Calculated properties

Crystal; Symmetry; Case; Functional; Remark; Result
Hf3RhPd2Al3; -; (10-10) film, about 12 Å thick (on the ordered crystal's own axes); DFT (LDA); -; electronic DOS in a window of about ±0.2 eV centered on the Fermi energy 0.782 states/eV per atom
NiPt3W; -; slab cut parallel to the (010) plane, about 14 Å thick (on the ordered crystal's own axes); DFT (LDA); -; electronic DOS in a window of about ±0.2 eV centered on the Fermi energy 0.903 states/eV per atom
Co5Ag3; Imm2; (100) surface, 6.6 Å film; DFT-PBEsol; -; "electronic DOS in a window of about ±0.2 eV centered on the Fermi energy 1.144 states/eV per atom; spin polarization near the Fermi level -69.71 %; highest spin moment of any atom 1.923 μB"
W2Mo3; -; (110) film, about 9 Å thick, with Nb for the outermost Mo; DFT-PBEsol; -; electronic DOS in a window of about ±0.2 eV centered on the Fermi energy 0.752 states/eV per atom
tetragonal NpOI; P4/nmm, #129; 2D form, 1 layer; rVV10; doubtful; "electronic DOS in a window of about ±0.2 eV centered on the Fermi energy 1.280 states/eV per atom; spin polarization near the Fermi level 100 %"
hexagonal Pd6Sb2P; P-62m, #189; (10-10) surface plane, 18.0 Å film; r2SCAN+SOC; -; electronic DOS in a window of about ±0.2 eV centered on the Fermi energy 0.441 states/eV per atom
cubic TiNaCs2Cl6; Fm-3m, #225; (1 1 0) surface plane, 14.6 Å film; vdW-DF2; -; "electronic DOS in a window of about ±0.2 eV centered on the Fermi energy 0.671 states/eV per atom; spin polarization near the Fermi level 100 %; highest spin moment of any atom 0.926 μB"
Y2Fe3Al; P63/mmc; (10-10) surface, 4.5 Å film; DFT-PBEsol; -; "electronic DOS in a window of about ±0.2 eV centered on the Fermi energy 0.892 states/eV per atom; spin polarization near the Fermi level -42.16 %; highest spin moment of any atom 2.233 μB"